DFT results

When gaseous NiCl2(cod) (name: dichloro(1,5-cyclooctadiene)nickel) is calculated with binary-encounter-Bethe (BEB) theory on Hartree-Fock orbitals with an ωB97M-V threshold (remark: not checked against measurements; Hartree-Fock's electronic state may differ from DFT's), the k_ion (Maxwellian electrons, kBT = 2 eV) is 5.7e-16 m³/s, the k_ion (Maxwellian electrons, kBT = 3 eV) is 4.8e-15 m³/s, the k_ion (Maxwellian electrons, kBT = 5 eV) is 3.3e-14 m³/s and the k_ion (Maxwellian electrons, kBT = 10 eV) is 1.8e-13 m³/s.

We ran binary-encounter-Bethe (BEB) theory on Hartree-Fock orbitals with an ωB97M-V threshold on gaseous IF3 (name: iodine trifluoride) (remark: not checked against measurements) and found that its k_ion (Maxwellian electrons, kBT = 2 eV) is 5.6e-17 m³/s, its k_ion (Maxwellian electrons, kBT = 3 eV) is 5.6e-16 m³/s, its k_ion (Maxwellian electrons, kBT = 5 eV) is 4.6e-15 m³/s and its k_ion (Maxwellian electrons, kBT = 10 eV) is 3.1e-14 m³/s.

When gaseous Y(NH2)2 (name: diamidoyttrium) is calculated with binary-encounter-Bethe (BEB) theory on Hartree-Fock orbitals with an ωB97M-V threshold (remark: not checked against measurements; Hartree-Fock's electronic state may differ from DFT's), the k_ion (Maxwellian electrons, kBT = 2 eV) is 3e-15 m³/s, the k_ion (Maxwellian electrons, kBT = 3 eV) is 1.1e-14 m³/s, the k_ion (Maxwellian electrons, kBT = 5 eV) is 3.5e-14 m³/s and the k_ion (Maxwellian electrons, kBT = 10 eV) is 1.1e-13 m³/s.

We ran binary-encounter-Bethe (BEB) theory on Hartree-Fock orbitals with an ωB97M-V threshold on gaseous Fe(CO)2(NO)2 (name: dicarbonyldinitrosyliron) (remark: not checked against measurements; its ionization threshold is unsure; Hartree-Fock's electronic state may differ from DFT's; spin-contaminated) and found that its k_ion (Maxwellian electrons, kBT = 2 eV) is 1.9e-16 m³/s, its k_ion (Maxwellian electrons, kBT = 3 eV) is 1.5e-15 m³/s, its k_ion (Maxwellian electrons, kBT = 5 eV) is 1e-14 m³/s and its k_ion (Maxwellian electrons, kBT = 10 eV) is 6.1e-14 m³/s.

We ran binary-encounter-Bethe (BEB) theory on Hartree-Fock orbitals with an ωB97M-V threshold on gaseous TaCl2Br (name: bromodichlorotantalum) (remark: not checked against measurements; Hartree-Fock's electronic state may differ from DFT's; a ground state's spin is unsure) and found that its k_ion (Maxwellian electrons, kBT = 2 eV) is 4.6e-16 m³/s, its k_ion (Maxwellian electrons, kBT = 3 eV) is 3.4e-15 m³/s, its k_ion (Maxwellian electrons, kBT = 5 eV) is 2.1e-14 m³/s and its k_ion (Maxwellian electrons, kBT = 10 eV) is 1.1e-13 m³/s.

We ran binary-encounter-Bethe (BEB) theory on Hartree-Fock orbitals with an ωB97M-V threshold on gaseous VO(OMe) (name: methoxooxovanadium) (remark: not checked against measurements; its ionization threshold is unsure; Hartree-Fock's electronic state may differ from DFT's) and found that its k_ion (Maxwellian electrons, kBT = 2 eV) is 2.8e-16 m³/s, its k_ion (Maxwellian electrons, kBT = 3 eV) is 2e-15 m³/s, its k_ion (Maxwellian electrons, kBT = 5 eV) is 1.2e-14 m³/s and its k_ion (Maxwellian electrons, kBT = 10 eV) is 6.3e-14 m³/s.

When gaseous CdI (name: cadmium monoiodide) is calculated with binary-encounter-Bethe (BEB) theory on Hartree-Fock orbitals with an ωB97M-V threshold (remark: not checked against measurements), the k_ion (Maxwellian electrons, kBT = 2 eV) is 8.5e-16 m³/s, the k_ion (Maxwellian electrons, kBT = 3 eV) is 5.1e-15 m³/s, the k_ion (Maxwellian electrons, kBT = 5 eV) is 2.5e-14 m³/s and the k_ion (Maxwellian electrons, kBT = 10 eV) is 9.6e-14 m³/s.

We ran binary-encounter-Bethe (BEB) theory on Hartree-Fock orbitals with an ωB97M-V threshold on gaseous BFCl2 (name: dichlorofluoroborane) (remark: not checked against measurements) and found that its k_ion (Maxwellian electrons, kBT = 2 eV) is 7.2e-17 m³/s, its k_ion (Maxwellian electrons, kBT = 3 eV) is 8.7e-16 m³/s, its k_ion (Maxwellian electrons, kBT = 5 eV) is 7.5e-15 m³/s and its k_ion (Maxwellian electrons, kBT = 10 eV) is 4.7e-14 m³/s.

When gaseous Mo(NtBu) (name: (tert-butylimido)molybdenum) is calculated with binary-encounter-Bethe (BEB) theory on Hartree-Fock orbitals with an ωB97M-V threshold (remark: not checked against measurements; Hartree-Fock's electronic state may differ from DFT's; a ground state's spin is unsure), the k_ion (Maxwellian electrons, kBT = 2 eV) is 2.3e-15 m³/s, the k_ion (Maxwellian electrons, kBT = 3 eV) is 9.3e-15 m³/s, the k_ion (Maxwellian electrons, kBT = 5 eV) is 3.7e-14 m³/s and the k_ion (Maxwellian electrons, kBT = 10 eV) is 1.4e-13 m³/s.

When gaseous Mn(CO)4 (name: tetracarbonylmanganese) is calculated with binary-encounter-Bethe (BEB) theory on Hartree-Fock orbitals with an ωB97M-V threshold (remark: not checked against measurements; its ionization threshold is unsure; Hartree-Fock's electronic state may differ from DFT's; a ground state's spin is unsure), the k_ion (Maxwellian electrons, kBT = 2 eV) is 6.1e-16 m³/s, the k_ion (Maxwellian electrons, kBT = 3 eV) is 3.1e-15 m³/s, the k_ion (Maxwellian electrons, kBT = 5 eV) is 1.5e-14 m³/s and the k_ion (Maxwellian electrons, kBT = 10 eV) is 7.4e-14 m³/s.

We ran binary-encounter-Bethe (BEB) theory on Hartree-Fock orbitals with an ωB97M-V threshold on gaseous SiF3(NMe2) (name: (dimethylamino)trifluorosilane) (remark: not checked against measurements) and found that its k_ion (Maxwellian electrons, kBT = 2 eV) is 1.5e-16 m³/s, its k_ion (Maxwellian electrons, kBT = 3 eV) is 1.3e-15 m³/s, its k_ion (Maxwellian electrons, kBT = 5 eV) is 9.3e-15 m³/s and its k_ion (Maxwellian electrons, kBT = 10 eV) is 5.9e-14 m³/s.

When gaseous Hthd (name: 2,2,6,6-tetramethyl-3,5-heptanedione (enol)) is calculated with binary-encounter-Bethe (BEB) theory on Hartree-Fock orbitals with an ωB97M-V threshold (remark: not checked against measurements), the k_ion (Maxwellian electrons, kBT = 2 eV) is 4.4e-16 m³/s, the k_ion (Maxwellian electrons, kBT = 3 eV) is 3.8e-15 m³/s, the k_ion (Maxwellian electrons, kBT = 5 eV) is 2.8e-14 m³/s and the k_ion (Maxwellian electrons, kBT = 10 eV) is 1.7e-13 m³/s.